Relaxed structures from a DFT study of these cases:
- an N vacancy with added 2 H near the interface of Al2O3 on GaN(0001)
- an N vacancy near the interface of Al2O3 on GaN(0001)

They can include metastable forms and reference structures, such as a clean host or a free molecule. Learned potentials proposed many of the starting structures, and made any amorphous part.

A periodic cell (Al52Ga75H6N74O79, charge +2, net moment 1 μB), relaxed in r2SCAN:
286
Lattice="11.4785 0 0 -0.4415 11.47 0 -0.3313 -0.3754 23.6772" pbc="T T T"
N 3.454 0.913 -0.001
N 7.883 5.52 0.041
N 8.759 2.482 0.111
N 2.542 4.028 0.098
N 10.972 4.812 0.149
N 0.816 10.117 0.056
N 6.562 0.197 0.239
N 0.356 1.716 0.197
N 4.774 6.287 0.177
N 6.99 8.576 0.156
N 3.935 9.386 0.217
N 1.704 7.087 0.255
N 10.071 7.859 0.271
N 9.184 10.92 0.275
Ga 5.187 1.512 0.686
Ga 2.177 2.215 0.711
Ga 7.376 3.765 0.682
Ga 8.322 0.754 0.848
Ga 10.49 3.031 0.777
Ga 4.335 4.49 0.752
Ga 1.245 5.272 0.811
Ga 9.59 6.04 0.803
Ga 6.578 6.776 0.778
Ga 3.502 7.593 0.822
Ga 0.36 8.383 0.832
Ga 5.701 9.853 0.835
Ga 2.57 10.652 0.754
Ga 10.986 11.368 0.805
Ga 8.712 9.112 0.874
N 5.193 1.479 2.672
N 2.113 2.233 2.68
N 10.502 3.004 2.728
N 7.4 3.767 2.682
N 4.314 4.522 2.712
N 1.229 5.297 2.75
N 6.537 6.82 2.738
N 2.546 10.657 2.717
N 10.955 11.411 2.749
N 8.294 0.724 2.778
N 9.609 6.056 2.751
N 3.442 7.592 2.76
N 0.354 8.365 2.769
N 8.729 9.126 2.803
N 5.661 9.887 2.769
Ga 3.438 0.972 3.337
Ga 5.643 3.253 3.334
Ga 2.555 4.009 3.345
Ga 6.512 0.219 3.359
Ga 0.354 1.734 3.359
Ga 8.723 2.518 3.365
Ga 10.934 4.788 3.369
Ga 7.843 5.536 3.367
Ga 4.769 6.302 3.35
Ga 1.673 7.08 3.381
Ga 10.057 7.839 3.384
Ga 6.964 8.6 3.404
Ga 3.878 9.391 3.356
Ga 0.797 10.148 3.392
Ga 9.179 10.916 3.396
N 6.502 0.22 5.31
N 3.416 0.979 5.302
N 0.331 1.737 5.33
N 8.712 2.509 5.327
N 5.625 3.27 5.301
N 2.532 4.022 5.304
N 10.909 4.795 5.324
N 7.835 5.562 5.329
N 4.748 6.323 5.308
N 1.646 7.08 5.334
N 10.044 7.846 5.34
N 3.861 9.4 5.31
N 0.768 10.149 5.345
N 6.954 8.623 5.356
N 9.165 10.914 5.358
Ga 8.261 0.72 5.946
Ga 5.181 1.49 5.934
Ga 10.476 3.015 5.948
Ga 7.383 3.784 5.948
Ga 4.295 4.542 5.925
Ga 1.198 5.282 5.929
Ga 3.424 7.61 5.904
Ga 5.624 9.912 5.946
Ga 2.536 10.668 5.941
Ga 11.37 -0.045 5.974
Ga 2.1 2.249 5.95
Ga 9.594 6.072 5.975
Ga 6.508 6.834 5.954
Ga 0.322 8.361 5.954
Ga 8.728 9.119 5.976
N 8.239 0.711 7.91
N 5.162 1.501 7.887
N 2.088 2.263 7.927
N 10.458 3.02 7.915
N 7.369 3.797 7.909
N 4.267 4.566 7.888
N 1.158 5.271 7.894
N 9.578 6.088 7.948
N 6.488 6.859 7.914
N 3.395 7.629 7.851
N 0.317 8.357 7.924
N 8.734 9.112 7.946
N 5.609 9.931 7.903
N 2.513 10.674 7.898
N 11.362 -0.049 7.965
Ga 1.643 7.057 8.418
Ga 3.417 0.974 8.529
Ga 0.316 1.768 8.508
Ga 8.682 2.496 8.508
Ga 5.59 3.284 8.501
Ga 2.515 4.059 8.541
Ga 4.703 6.362 8.483
Ga 6.931 8.658 8.518
Ga 3.843 9.405 8.503
Ga 9.116 10.912 8.52
Ga 6.465 0.243 8.574
Ga 10.87 4.803 8.575
Ga 7.804 5.586 8.553
Ga 10.064 7.844 8.629
Ga 0.784 10.116 8.551
H 1.754 6.958 10.057
N 8.648 2.483 10.444
N 5.557 3.317 10.445
N 4.616 6.428 10.428
N 3.825 9.443 10.445
N 3.403 0.971 10.48
N 0.299 1.771 10.517
N 2.505 4.095 10.537
N 7.742 5.612 10.529
N 6.922 8.706 10.465
N 9.12 10.917 10.516
N 6.418 0.291 10.552
N 10.774 4.784 10.568
N 10.105 7.839 10.624
N 0.765 10.113 10.56
Ga -0.138 -0.048 10.832
Ga 7.337 3.783 11.019
Ga 6.385 6.921 11.031
Ga 2.119 2.245 11.07
Ga 10.358 2.97 11.101
Ga 4.308 4.642 11.062
Ga 3.31 7.712 11.09
Ga 8.699 9.121 11.092
Ga 5.575 9.959 11.13
Ga 8.2 0.728 11.195
Ga 5.092 1.588 11.191
Ga 2.528 10.675 11.162
Ga 1.022 5.06 11.313
Ga 9.484 6.096 11.282
Ga 0.293 8.415 11.55
O 0.761 6.667 12.413
H 8.254 0.628 12.728
O 7.313 3.371 12.843
O 6.299 7.311 12.833
O 2.039 1.906 12.877
O 4.833 4.824 12.864
O 8.724 8.838 12.943
O 5.163 9.924 12.927
O 4.697 2.071 13.036
O 10.287 2.773 13
O 1.044 4.187 13.004
O 8.952 6.135 13.139
O 3.673 7.417 13.063
O 2.477 10.676 13.055
O -0.026 9.394 13.203
H 2.892 7.805 13.486
Al 0.525 2.485 13.651
Al 5.69 3.397 13.719
Al 7.82 7.468 13.67
Al 8.707 2.881 13.865
Al 0.913 5.671 13.903
Al 5.188 8.356 13.92
O 0.063 0.616 13.986
Al 0.946 10.774 14.014
Al 10.022 9.016 14.136
Al 4.039 10.892 14.091
Al 4.031 5.713 14.187
Al 3.147 2.228 14.262
O 8.666 1.355 14.81
Al 9.338 5.754 14.912
O 2.359 6.024 14.856
O 6.851 8.559 14.896
O 5.711 0.342 14.985
O 4.116 3.858 14.961
O -0.37 5.352 14.985
O 4.122 9.351 15.041
O 3.388 0.699 15.131
O 8.962 4.024 15.135
O 5.011 6.785 15.147
Al 10.18 0.477 15.156
O 1.477 2.625 15.214
O 6.627 2.982 15.221
O 9.652 7.62 15.158
O 9.321 10.241 15.193
O 7.498 5.966 15.498
Al 7.07 1.154 15.614
O 0.915 10.216 15.622
Al 7.849 9.6 15.991
Al 6.447 7.255 16.197
Al 7.499 4.21 16.273
Al 4.612 0.825 16.506
O 10.703 1.354 16.593
Al 2.301 6.47 16.618
O 7.242 11.063 16.602
Al 4.38 4.01 16.75
Al -0.275 5.103 16.731
Al 0.881 2.069 16.777
Al 4.004 9.139 16.756
O 2.49 8.208 16.895
O 9.595 5.839 17.005
Al 1.015 9.306 17.04
Al 9.629 7.628 17.144
O 7.943 8.222 17.096
O 6.209 1.467 17.217
O 3.866 2.392 17.24
O 0.69 6.408 17.199
O 5.988 4.583 17.363
O 5.299 8.042 17.386
O 0.054 3.536 17.452
O 3.252 5.231 17.451
O 10.792 8.947 17.463
O 4.033 10.761 17.501
O 8.607 3.718 17.709
Al 9.775 2.39 17.833
Al 7.207 0.391 18.1
O 1.657 1.409 18.209
O 8.687 1.14 18.549
O 1.652 9.905 18.612
Al 9.067 5.271 18.712
Al 3.348 2.324 18.959
O 9.741 7.267 19.028
Al 5.105 7.687 19.116
Al 5.92 4.65 19.223
Al 10.314 9.31 19.181
Al 1.604 0.004 19.324
O 5.97 10.856 19.3
O -0.561 11.031 19.341
O 10.673 2.178 19.4
Al 0.353 3.501 19.444
O 2.164 3.687 19.352
O 10.751 4.965 19.375
Al 2.978 5.32 19.417
O 4.694 6.017 19.447
O 8.727 10.14 19.376
Al 4.151 10.678 19.41
O 3.799 8.834 19.455
O 1.76 6.653 19.552
Al 9.925 0.515 19.662
O 3.482 0.635 19.663
O 4.829 3.289 19.651
O 7.574 5.172 19.696
Al 2.003 8.449 19.723
Al -0.132 6.672 19.777
O 6.549 8.117 19.943
Al 7.157 9.711 19.888
O 0.175 8.501 20.099
O 1.627 -0.236 21.198
O 6.764 2.116 21.317
O 0.556 3.646 21.324
O 3.094 5.125 21.326
O 9.344 0.667 21.377
O 4.036 10.637 21.368
O 5.842 4.785 21.525
O 10.806 6.31 21.525
O 2.082 8.688 21.524
O 3.447 2.315 21.584
Al 5.267 2.959 21.569
O 9.005 3.872 21.579
Al 3.23 0.487 21.716
Al 7.636 5.141 21.672
O 8.052 6.928 21.719
O 4.867 7.658 21.747
O 10.066 9.289 21.722
O 7.281 9.775 21.653
Al 0.517 9.62 21.8
Al 8.369 2.157 21.904
Al 2.265 3.654 21.896
Al 6.671 8.086 21.901
Al 10.635 4.542 21.963
Al 4.516 5.91 21.996
Al 3.712 9.024 22.049
Al 9.668 7.538 22.115
Al 8.803 10.51 22.133
H 6.259 -0.211 22.895
H 0.006 1.317 22.853
H 1.372 6.738 22.911
N 5.29 2.889 23.653

A periodic cell (Al52Ga75H6N74O79, charge +3), relaxed in r2SCAN:
286
Lattice="11.4785 0 0 -0.4415 11.47 0 -0.3313 -0.3754 23.6772" pbc="T T T"
N 7.869 5.523 0.045
N 8.748 2.484 0.119
N 2.535 4.026 0.08
N 0.805 10.108 0.058
N 6.55 0.195 0.236
N 0.344 1.714 0.196
N 10.959 4.813 0.156
N 4.762 6.286 0.193
N 6.973 8.58 0.16
N 3.914 9.379 0.211
N 1.692 7.083 0.271
N 10.049 7.864 0.309
N 9.166 10.928 0.278
Ga 5.173 1.505 0.673
Ga 2.166 2.216 0.698
Ga 7.364 3.766 0.68
Ga 4.322 4.485 0.749
Ga 2.556 10.648 0.75
Ga 10.481 3.031 0.778
Ga 1.237 5.264 0.809
Ga 9.577 6.035 0.813
Ga 6.57 6.778 0.781
Ga 3.488 7.591 0.832
Ga 0.349 8.378 0.844
Ga 5.681 9.854 0.829
Ga 10.974 11.364 0.798
Ga 8.307 0.758 0.852
Ga 8.69 9.124 0.884
N 5.195 1.469 2.665
N 2.117 2.226 2.674
N 10.505 2.998 2.731
N 7.404 3.759 2.682
N 4.317 4.511 2.716
N 6.543 6.816 2.743
N 2.548 10.65 2.715
N 10.956 11.404 2.745
N 8.294 0.722 2.783
N 1.234 5.287 2.761
N 9.613 6.044 2.764
N 3.443 7.586 2.776
N 0.359 8.355 2.787
N 8.726 9.126 2.811
N 5.659 9.883 2.768
Ga 3.443 0.965 3.328
Ga 0.357 1.725 3.349
Ga 5.651 3.239 3.325
Ga 2.56 3.995 3.344
Ga 4.778 6.293 3.341
Ga 6.516 0.214 3.36
Ga 8.729 2.512 3.368
Ga 10.938 4.776 3.374
Ga 7.846 5.525 3.365
Ga 1.678 7.069 3.388
Ga 10.052 7.833 3.376
Ga 6.964 8.598 3.404
Ga 3.882 9.389 3.354
Ga 0.801 10.146 3.386
Ga 9.181 10.915 3.395
N 6.523 0.212 5.317
N 3.434 0.964 5.297
N 0.345 1.724 5.319
N 8.738 2.498 5.336
N 5.654 3.25 5.294
N 2.552 4 5.318
N 10.931 4.777 5.344
N 7.856 5.544 5.33
N 4.777 6.309 5.308
N 10.049 7.836 5.337
N 3.88 9.389 5.317
N 0.785 10.144 5.342
N 1.668 7.066 5.374
N 6.97 8.616 5.357
N 9.18 10.908 5.355
Ga 5.196 1.476 5.933
Ga 2.107 2.215 5.945
Ga 4.332 4.521 5.902
Ga 1.217 5.251 5.919
Ga 6.543 6.825 5.946
Ga 3.472 7.599 5.882
Ga 0.317 8.367 5.92
Ga 5.648 9.906 5.947
Ga 2.554 10.659 5.939
Ga 11.382 -0.051 5.972
Ga 8.286 0.712 5.956
Ga 10.501 2.989 5.963
Ga 7.409 3.766 5.952
Ga 9.61 6.061 5.968
Ga 8.742 9.121 5.975
N -0.087 -0.071 7.944
N 8.283 0.704 7.925
N 5.181 1.484 7.892
N 2.094 2.217 7.923
N 10.511 2.99 7.945
N 7.414 3.777 7.917
N 4.327 4.539 7.858
N 9.612 6.074 7.941
N 6.541 6.848 7.908
N 3.451 7.6 7.881
N 0.331 8.342 7.917
N 8.765 9.113 7.942
N 5.638 9.919 7.909
N 2.543 10.652 7.898
N 1.208 5.261 7.956
Ga 1.677 7.073 8.183
Ga 3.436 0.955 8.536
Ga 8.728 2.483 8.537
Ga 5.639 3.258 8.502
Ga 2.598 3.988 8.479
Ga 4.78 6.315 8.465
Ga 6.973 8.652 8.516
Ga 3.876 9.399 8.495
Ga 0.799 10.112 8.542
Ga 6.506 0.24 8.561
Ga 0.336 1.7 8.577
Ga 10.875 4.779 8.566
Ga 7.846 5.565 8.555
Ga 10.068 7.835 8.626
Ga 9.172 10.907 8.561
N 5.617 3.286 10.448
N 2.604 4.02 10.442
N 4.771 6.339 10.405
N 3.845 9.403 10.445
N 6.465 0.306 10.534
N 3.403 0.957 10.507
N 8.738 2.505 10.484
N 7.83 5.579 10.531
H 1.785 6.854 10.534
N 6.946 8.706 10.462
N 0.82 10.056 10.481
N 9.174 10.918 10.526
N 0.325 1.679 10.613
N 10.886 4.814 10.586
N 10.082 7.84 10.6
Ga 1.231 5.267 10.848
Ga 7.385 3.764 11.044
Ga 2.116 2.245 11.075
Ga 4.369 4.582 11.076
Ga 6.531 6.895 11.07
Ga 3.701 7.684 11.145
Ga 8.695 9.157 11.136
Ga 5.63 9.991 11.105
Ga 2.533 10.643 11.128
Ga -0.098 -0.157 11.16
Ga 8.266 0.732 11.194
Ga 5.114 1.568 11.19
Ga 10.458 2.981 11.153
Ga 9.539 6.098 11.322
Ga 0.05 8.665 11.602
H 8.302 0.651 12.731
O 1.495 5.245 12.696
O 6.489 7.391 12.838
O -0.23 10.229 12.843
O 1.892 2.544 12.938
O 7.26 3.366 12.857
H 1.808 4.345 12.927
O 4.736 4.815 12.923
O 3.79 7.553 12.936
O 5.248 10.046 12.903
O 4.615 2.038 12.996
O 8.981 8.912 12.958
O 2.503 10.742 12.995
O 10.345 2.885 13.09
O 8.994 6.134 13.156
O 0.218 7.711 13.205
Al 8.037 7.622 13.699
Al 5.596 3.373 13.772
Al 0.395 2.436 13.924
Al 8.643 2.926 13.922
Al 4.018 6.094 13.946
Al 5.263 8.445 13.865
Al 0.902 6.309 14
Al 4.043 10.935 14.02
Al 10.447 9.075 14.198
Al 1.095 10.932 14.152
O 0.163 0.734 14.331
Al 3.078 2.271 14.333
O 8.632 1.362 14.819
O 2.461 6.138 14.843
O -0.264 5.357 14.89
Al 9.39 5.767 14.93
O 6.923 8.63 14.863
O 5.475 0.565 15.018
O 4.146 3.576 15.02
O 4.239 9.47 15.021
O 3.027 0.575 15.055
O 5.059 6.895 15.08
O 9.597 7.666 15.143
O 6.693 3.006 15.202
O 8.987 4.059 15.17
O 0.601 9.604 15.248
O 9.407 10.276 15.226
Al 10.133 0.521 15.287
O 1.461 2.779 15.319
Al 6.994 1.195 15.608
O 7.523 5.981 15.642
Al 7.922 9.647 15.947
Al 6.475 7.332 16.166
Al 7.471 4.259 16.291
O 7.162 11.081 16.518
Al 4.536 0.862 16.583
O 10.636 1.576 16.639
Al 2.483 6.556 16.558
Al -0.111 5.286 16.667
Al 4.097 9.214 16.722
Al 4.322 3.962 16.756
O 2.646 8.268 16.832
Al 0.847 2.24 16.888
O 0.754 6.795 16.863
Al 0.922 8.919 16.901
O 9.73 5.873 16.987
Al 9.546 7.648 17.131
O 7.908 8.301 17.107
O 6.169 1.488 17.234
O 3.78 2.358 17.308
O 5.919 4.53 17.362
O 3.185 5.208 17.437
O 5.321 8.068 17.381
O 0.252 3.797 17.519
O 10.687 8.961 17.451
O 4.019 10.797 17.516
O 8.562 3.811 17.731
Al 9.616 2.435 17.882
Al 7.156 0.363 18.067
O 1.59 1.438 18.252
O 8.623 1.127 18.548
O 1.529 9.816 18.46
Al 9.068 5.348 18.724
O 9.672 7.232 19.029
Al 3.328 2.322 19.059
Al 5.079 7.696 19.103
Al 10.302 9.378 19.146
Al 1.586 -0.054 19.244
Al 5.894 4.653 19.208
O 5.955 10.831 19.285
O -0.595 11.082 19.307
O 10.605 2.257 19.36
O 2.163 3.697 19.437
Al 2.932 5.347 19.422
O 4.649 6.023 19.412
O 1.661 6.657 19.45
O 3.756 8.839 19.444
O 8.71 10.162 19.383
Al 4.148 10.664 19.437
Al 0.328 3.559 19.455
O 10.707 5.002 19.466
O 3.442 0.585 19.641
Al 9.9 0.555 19.663
O 4.83 3.278 19.673
O 7.541 5.199 19.695
Al 1.948 8.461 19.671
Al -0.217 6.706 19.858
Al 7.149 9.7 19.886
O 6.515 8.116 19.951
O 0.111 8.523 20.098
O 1.611 -0.292 21.151
O 6.753 2.107 21.325
O 0.518 3.648 21.337
O 3.05 5.176 21.331
O 9.339 0.689 21.378
O 4.014 10.623 21.37
O 3.413 2.3 21.538
O 5.812 4.793 21.532
O 2.048 8.647 21.49
Al 5.261 2.957 21.57
O 8.974 3.887 21.589
O 10.785 6.347 21.589
Al 3.189 0.463 21.701
Al 7.608 5.155 21.663
O 8.028 6.94 21.731
O 4.843 7.654 21.749
O 7.264 9.782 21.651
O 10.042 9.298 21.755
Al 0.489 9.598 21.799
Al 8.354 2.171 21.916
Al 2.241 3.664 21.862
Al 6.643 8.094 21.904
Al 10.604 4.556 21.966
Al 4.491 5.915 22.015
Al 3.672 9.004 22.037
Al 8.783 10.526 22.134
Al 9.627 7.562 22.162
H 6.254 -0.215 22.892
H -0.012 1.322 22.851
H 1.362 6.736 22.927
N 5.273 2.885 23.647
N 3.104 0.532 23.661

A periodic cell (Al52Ga75H6N74O79, charge +1), relaxed in r2SCAN:
286
Lattice="11.4785 0 0 -0.4415 11.47 0 -0.3313 -0.3754 23.6772" pbc="T T T"
N 7.864 5.512 0.037
N 0.803 10.098 0.048
N 8.742 2.47 0.112
N 2.533 4.015 0.066
N 10.953 4.801 0.139
N 6.545 0.182 0.235
N 0.339 1.7 0.185
N 4.759 6.275 0.179
N 6.969 8.57 0.156
N 3.912 9.37 0.2
N 1.688 7.072 0.253
N 10.044 7.853 0.299
N 9.162 10.915 0.274
Ga 5.168 1.494 0.675
Ga 2.162 2.204 0.693
Ga 7.36 3.756 0.682
Ga 4.318 4.477 0.747
Ga 10.477 3.019 0.772
Ga 1.232 5.252 0.799
Ga 9.573 6.025 0.81
Ga 6.563 6.767 0.784
Ga 3.484 7.58 0.824
Ga 0.345 8.367 0.838
Ga 5.674 9.84 0.837
Ga 2.553 10.635 0.753
Ga 10.971 11.35 0.801
Ga 8.302 0.745 0.854
Ga 8.687 9.109 0.888
N 5.188 1.459 2.66
N 2.111 2.21 2.659
N 10.495 2.982 2.716
N 7.396 3.749 2.676
N 4.312 4.504 2.704
N 1.224 5.272 2.737
N 6.53 6.805 2.74
N 2.542 10.632 2.713
N 10.951 11.386 2.741
N 8.285 0.707 2.779
N 9.602 6.037 2.753
N 3.437 7.574 2.755
N 0.351 8.343 2.768
N 8.72 9.11 2.81
N 5.65 9.868 2.77
Ga 3.434 0.95 3.332
Ga 0.35 1.712 3.347
Ga 5.641 3.232 3.332
Ga 2.553 3.984 3.339
Ga 6.506 0.199 3.369
Ga 8.72 2.5 3.371
Ga 10.928 4.764 3.369
Ga 7.836 5.518 3.374
Ga 4.761 6.288 3.359
Ga 1.671 7.056 3.381
Ga 10.055 7.822 3.393
Ga 6.958 8.584 3.418
Ga 3.871 9.364 3.374
Ga 0.794 10.123 3.402
Ga 9.174 10.899 3.403
N 6.509 0.196 5.318
N 3.425 0.95 5.289
N 0.334 1.707 5.305
N 8.721 2.484 5.328
N 5.641 3.244 5.292
N 2.546 3.985 5.289
N 10.907 4.762 5.314
N 7.836 5.541 5.33
N 4.75 6.31 5.313
N 1.654 7.046 5.32
N 10.056 7.825 5.342
N 3.865 9.359 5.325
N 0.778 10.113 5.347
N 6.964 8.602 5.363
N 9.168 10.893 5.352
Ga 5.184 1.469 5.939
Ga 2.096 2.209 5.941
Ga 4.311 4.52 5.913
Ga 1.205 5.251 5.917
Ga 2.547 10.641 5.949
Ga 11.377 -0.072 5.972
Ga 8.274 0.697 5.964
Ga 10.491 2.979 5.958
Ga 7.397 3.76 5.96
Ga 9.601 6.051 5.975
Ga 6.512 6.815 5.969
Ga 3.407 7.572 5.954
Ga 0.344 8.316 5.985
Ga 8.743 9.101 5.992
Ga 5.63 9.885 5.963
N 1.173 5.195 7.839
N -0.099 -0.085 7.928
N 8.269 0.691 7.924
N 5.174 1.487 7.891
N 2.082 2.196 7.905
N 10.484 2.96 7.924
N 7.399 3.776 7.918
N 4.309 4.545 7.862
N 9.594 6.068 7.939
N 6.506 6.843 7.925
N 3.373 7.58 7.91
N 0.359 8.297 7.938
N 5.626 9.906 7.915
N 2.545 10.647 7.892
N 8.763 9.098 7.952
Ga 3.424 0.949 8.534
Ga 8.711 2.476 8.54
Ga 5.617 3.27 8.508
Ga 2.559 3.986 8.461
Ga 10.873 4.756 8.54
Ga 4.721 6.341 8.508
Ga 6.967 8.644 8.535
Ga 3.854 9.366 8.515
Ga 0.796 10.086 8.531
Ga 6.49 0.232 8.566
Ga 0.324 1.686 8.57
Ga 7.828 5.572 8.567
Ga 1.628 6.962 8.612
Ga 10.097 7.827 8.642
Ga 9.167 10.896 8.566
N 2.568 4.043 10.422
N 6.465 0.328 10.534
N 3.397 0.998 10.499
N 8.725 2.514 10.483
N 5.602 3.323 10.452
N 7.802 5.609 10.539
N 4.684 6.415 10.454
N 6.969 8.713 10.478
N 3.877 9.454 10.454
N 0.82 10.134 10.452
N 9.172 10.923 10.53
N 0.31 1.688 10.599
N 10.871 4.806 10.553
Ga 1.246 5.507 10.615
N 10.145 7.85 10.625
Ga 2.093 2.293 11.045
Ga 7.378 3.787 11.04
Ga -0.091 -0.159 11.148
Ga 10.464 3.01 11.123
Ga 4.32 4.623 11.056
Ga 6.469 6.92 11.082
Ga 8.745 9.145 11.14
Ga 5.636 9.999 11.093
Ga 2.541 10.68 11.101
Ga 8.266 0.741 11.188
Ga 5.105 1.596 11.174
Ga 3.503 7.757 11.22
Ga 9.555 6.095 11.291
H 1.865 7.939 11.543
Ga 0.252 8.614 11.583
O 1.474 5.418 12.538
H 8.308 0.676 12.727
H 1.786 4.512 12.707
O -0.175 10.231 12.841
O 1.899 2.56 12.922
O 7.27 3.375 12.859
O 4.741 4.816 12.919
O 6.524 7.379 12.864
O 5.304 10.064 12.908
O 4.625 2.045 12.999
O 3.917 7.587 12.993
O 8.977 8.938 12.975
O 2.534 10.784 12.997
O 10.353 2.888 13.081
O 9.012 6.13 13.153
O 0.116 7.743 13.321
Al 8.07 7.622 13.694
Al 5.606 3.383 13.76
Al 0.411 2.457 13.9
Al 8.667 2.922 13.9
Al 4.057 6.109 13.943
Al 5.308 8.458 13.853
Al 0.892 6.319 13.957
Al 4.085 10.934 13.994
Al 1.094 10.928 14.118
Al 10.471 9.05 14.155
O 0.182 0.752 14.326
Al 3.095 2.289 14.299
O 8.65 1.367 14.825
O 2.464 6.119 14.794
O -0.245 5.33 14.866
Al 9.407 5.753 14.91
O 6.936 8.614 14.883
O 5.511 0.554 14.998
O 4.159 3.577 15.019
O 4.274 9.477 15.018
O 3.075 0.62 15.09
O 6.693 3.006 15.205
O 8.993 4.05 15.165
O 5.06 6.847 15.158
O 9.579 7.654 15.157
O 9.438 10.269 15.228
Al 10.155 0.515 15.27
O 1.464 2.795 15.312
O 0.643 9.643 15.27
Al 7.007 1.198 15.599
O 7.545 5.97 15.688
Al 7.949 9.639 15.942
Al 6.489 7.324 16.179
Al 7.48 4.248 16.287
Al 4.513 0.86 16.53
Al 2.519 6.551 16.502
O 7.182 11.073 16.513
O 10.647 1.559 16.643
Al -0.076 5.272 16.638
Al 4.334 3.959 16.745
Al 4.119 9.215 16.708
O 0.791 6.777 16.836
O 2.673 8.259 16.828
Al 0.858 2.232 16.869
Al 0.948 8.916 16.884
O 9.771 5.856 16.995
Al 9.558 7.631 17.104
O 7.929 8.31 17.128
O 6.165 1.475 17.22
O 3.788 2.361 17.31
O 5.928 4.511 17.374
O 3.193 5.208 17.426
O 5.346 8.092 17.397
O 10.714 8.928 17.448
O 0.26 3.787 17.519
O 4.019 10.799 17.506
O 8.574 3.798 17.73
Al 9.622 2.416 17.874
Al 7.152 0.352 18.049
O 1.591 1.432 18.247
O 8.619 1.115 18.547
O 1.541 9.807 18.461
Al 9.081 5.335 18.712
Al 3.336 2.315 19.048
O 9.679 7.221 19.031
Al 5.081 7.691 19.101
Al 10.305 9.356 19.131
Al 1.587 -0.062 19.233
Al 5.899 4.642 19.207
O 5.958 10.819 19.275
O -0.593 11.066 19.293
O 10.606 2.24 19.358
Al 0.333 3.543 19.442
O 2.169 3.689 19.43
Al 2.933 5.342 19.399
O 4.652 6.017 19.408
O 3.758 8.832 19.45
O 8.718 10.149 19.385
Al 4.147 10.659 19.416
O 10.708 4.983 19.483
O 1.658 6.648 19.45
O 3.441 0.579 19.637
Al 9.9 0.537 19.654
O 4.835 3.268 19.679
O 7.55 5.189 19.69
Al 1.95 8.453 19.666
Al -0.215 6.695 19.855
Al 7.152 9.686 19.874
O 6.518 8.104 19.954
O 0.114 8.516 20.099
O 1.609 -0.299 21.143
O 6.751 2.093 21.32
O 0.522 3.631 21.329
O 3.051 5.167 21.318
O 9.339 0.677 21.371
O 4.016 10.618 21.361
O 3.413 2.288 21.534
O 5.814 4.785 21.522
O 2.049 8.642 21.484
Al 5.261 2.946 21.568
O 8.971 3.872 21.582
O 10.787 6.34 21.586
O 7.262 9.775 21.642
Al 3.189 0.453 21.696
Al 7.609 5.146 21.659
O 8.028 6.931 21.726
O 4.842 7.646 21.742
O 10.039 9.289 21.751
Al 0.489 9.589 21.793
Al 8.352 2.157 21.912
Al 2.244 3.655 21.853
Al 10.604 4.543 21.948
Al 6.642 8.086 21.903
Al 4.491 5.906 22.005
Al 3.674 8.999 22.03
Al 8.78 10.515 22.132
Al 9.627 7.553 22.156
H -0.017 1.303 22.841
H 6.247 -0.231 22.891
H 1.357 6.727 22.91
N 5.27 2.875 23.638
N 3.101 0.519 23.654
